compound & space group & functional & calculated min. direct gap [eV] \\
\hline
tetragonal GeSnO4 & #115 & r2SCAN meta-GGA & 1.473 \\